First-principles data

Within DD-PBE0 on r2SCAN+rVV10 geometries, a perovskite (BaTiO3)_8 cell with Mg occupying 1 and Nb occupying 2 of the Ti positions (lowest-energy configuration found, relaxed to zero stress, space group Cm) (remark: not checked against measurements) is found to have a calculated band gap of 3.7 eV.

a bilayer of GaSe-type GaInTe2 (Te-In-Ga-Te from the bottom) on GaSe-type GaInTe2 (Te-Ga-In-Te from the bottom) in AbbA BaaB stacking (sites lettered from the bottom, anions in capitals) was studied in HSE06 on r2SCAN+rVV10 geometries (remark: not checked against measurements), where its calculated band gap equals 1.6 eV.

Within HSE06 on r2SCAN+rVV10 geometries, zb-Zn0.67Mg0.33O:Al with Al on 8.33% of cation sites and compensating cation vacancies on 4.17% (zero pressure, one Zn26Mg16Al4O48 SQS) (remark: this method missed its lab check) is found to have a calculated band gap (counting any defect levels) of 3.0 eV.

Y- and V-codoped o-HfO2 (Pca2₁), Y at 9.38% and V at 9.38% of the cation sublattice (zero pressure, one Hf26Y3V3O64 SQS) was studied in r²SCAN (remark: not checked against measurements), where its calculated band gap (counting any defect levels) equals 2.3 eV.

polar orthorhombic (Pca21) HfO2 with Nd on 6.25% of the cation sites and compensating vacancies on 1.56% of the O sites ((111) film at -2% biaxial strain, one quasi-random Hf30Nd2O63 cell, uniform polarization reversal with the polar and spacer layers swapping roles) was studied in HSE06 on r2SCAN+rVV10 geometries (remark: 4f levels left out), where its calculated band gap (at the transition state) equals 5.2 eV.

Mg-doped tetragonal (P42/nmc) Hf0.75Zr0.25O2 with Mg on 6.25% of cation sites and compensating vacancies on 3.12% of O sites (zero pressure, one Hf23Zr7Mg2O62 SQS) was studied in HSE06 on r2SCAN+rVV10 geometries (remark: not checked against measurements; the tetragonal cell is distorted, and is tetragonal only on average), where its calculated band gap (counting any defect levels) equals 5.9 eV.

Within HSE06 on r2SCAN+rVV10 geometries, HfO2 + 3.12 at.% Be (cation basis), orthorhombic Pbca, antipolar, with 1.56% of O sites empty to balance the dopant charge (epitaxially strained to the (111) plane of the polar phase at +2% biaxial strain, in its own lowest-energy orientation, single Hf31BeO63 SQS) (remark: not checked against measurements) is found to have a calculated band gap (counting any defect levels) of 5.4 eV.

Within HSE06 on r2SCAN+rVV10 geometries, strontium and tantalum co-doped tetragonal-phase ZrO2 (P42/nmc), at 3.12% and 6.25% of cation sites, respectively (zero pressure, one Zr29Ta2SrO64 SQS) (remark: not checked against measurements) is found to have a calculated band gap (counting any defect levels) of 5.5 eV.

ZB AlN containing 16.7% lithium and 16.7% tantalum (cation basis) (zero pressure, one Al32Li8Ta8N48 SQS) was studied in LDA (remark: the same calculation in HSE06 missed its lab check), where its calculated band gap (counting any defect levels) equals 0.7 eV.

ZrO2 + 6.25 at.% Er (cation basis), orthorhombic Pbca, antipolar, with 1.56% of O sites empty to balance the dopant charge (epitaxially strained to the (001) plane of the polar phase at 0% biaxial strain, in its own lowest-energy orientation, single Zr30Er2O63 SQS) was studied in r2SCAN+rVV10 (remark: not checked against measurements; 4f levels left out), where its calculated band gap (counting any defect levels) equals 3.8 eV.

Within HSE06 on r2SCAN+rVV10 geometries, polar o-phase (Pca21) Hf0.5Zr0.5O2 containing uncompensated O vacancies at a site concentration of 3.12% (biaxially strained (-2%) (001) film, single Hf16Zr16O62 SQS, coherent polarization reversal, O-crossing path through Pbcm (cation planes traversed)) is found to have a calculated band gap (at the transition state) of 2.7 eV.

Within HSE06 on r2SCAN+rVV10 geometries, layered hexagonal (held flat) Al0.67Sc0.33N with Hf on 4.17% of the cation sites and C on 4.17% of the anion sites (stress-free, one quasi-random Al30Sc16Hf2C2N46 cell) (remark: this method missed its lab check) is found to have a calculated band gap (counting any defect levels) of 1.9 eV.

Within HSE06 on r2SCAN+rVV10 geometries, monoclinic (P21/c) HfO2 with Na on 6.25% of the cation sites and compensating vacancies on 4.69% of the O sites (stress-free, one quasi-random Hf30Na2O61 cell) (remark: not checked against measurements) is found to have a calculated band gap (counting any defect levels) of 5.2 eV.

(Ti, C)-codoped Al0.67Sc0.33N in the layered hexagonal structure (buckling fixed at zero, 8.33% cation and 8.33% anion substitution, respectively) (zero pressure, one Al28Sc16Ti4C4N44 SQS) was studied in HSE06 on r2SCAN+rVV10 geometries (remark: this method missed its lab check), where its calculated band gap (counting any defect levels) equals 1.7 eV.

Within PBEsol, perovskite SrZrO3 with 4 Sn for Zr in 8 formula units (one quasi-random cell, stress-free, space group P-1) (remark: not checked against measurements) is found to have a calculated band gap of 3.3 eV.

ZB Al0.75Sc0.25N containing 8.33% zinc and 8.33% zirconium (cation basis) (zero pressure, one Al28Sc12Zr4Zn4N48 SQS) was studied in PBEsol (remark: the same calculation in HSE06 missed its lab check), where its calculated band gap (counting any defect levels) equals 1.9 eV.

monoclinic (P21/c) ZrO2 with N on 1.56% of the anion sites and Cl on 1.56% of the anion sites (no applied stress or strain, modeled with a Zr32O62NCl cell) was studied in HSE06 on r2SCAN+rVV10 geometries (remark: not checked against measurements), where its calculated band gap (counting any defect levels) equals 4.9 eV.

wurtzite ZnO doped with Y (12.5% of cation sites), charge-compensated by cation vacancies (6.25% of cation sites) (zero pressure, one Zn39Y6O48 SQS) was studied in HSE06 on r2SCAN+rVV10 geometries (remark: this method missed its lab check), where its calculated band gap (counting any defect levels) equals 2.5 eV.

Within HSE06 on r2SCAN+rVV10 geometries, magnesium-doped wurtzite BeO (4.17% of cation sites) (no applied stress, one quasirandom Be46Mg2O48 supercell, single-domain homogeneous reversal by way of the h-BN-type structure) is found to have a calculated band gap (at the transition state) of 7.6 eV.

(Hf, C)-codoped Al0.67Sc0.33N in the layered hexagonal structure (buckling fixed at zero, 2.08% cation and 2.08% anion substitution, respectively) (zero pressure, one Al31Sc16HfCN47 SQS) was studied in HSE06 on r2SCAN+rVV10 geometries (remark: this method missed its lab check), where its calculated band gap (counting any defect levels) equals 2.4 eV.

Within HSE06, monoclinic (P21/c) HfO2 with Mg on 3.12% of the cation sites and Nb on 6.25% of the cation sites (stress-free, one quasi-random Hf29Nb2MgO64 cell) (remark: not checked against measurements) is found to have a calculated band gap (counting any defect levels) of 4.6 eV.

Within r2SCAN+rVV10, sphalerite-type Al0.75Sc0.25N with 4.17% Si occupancy of the cation sites and 4.17% C occupancy of the anion sites (zero pressure, one Al34Sc12Si2C2N46 SQS) (remark: the same calculation in HSE06 missed its lab check) is found to have a calculated band gap (counting any defect levels) of 2.7 eV.

Within HSE06 on r2SCAN+rVV10 geometries, N-substituted o-ZrO2 (Pca2₁, polar) with N on 3.12% of anion sites and compensating vacancies on 1.56% of O sites ((001) film at -2% biaxial strain, Zr32O61N2 cell, lowest unconstrained path found for polarization reversal in 32 formula units) is found to have a calculated band gap (at the transition state) of 4.9 eV.

Sr5Sn4O13 (space group Cmc21) was studied in DD-PBE0 on r2SCAN+rVV10 geometries, where its calculated band gap equals 4.4 eV.

Within HSE06 on r2SCAN+rVV10 geometries, Mg- and W-codoped o-ZrO2 (Pca2₁), Mg at 6.25% and W at 6.25% of the cation sublattice (unstressed, a single quasi-random Zr28Mg2W2O64 supercell, uniform P reversal in which polar and spacer layers trade places) (remark: the band's highest image may be no saddle; another path to the same state is lower) is found to have a calculated band gap (at the transition state) of 4.4 eV.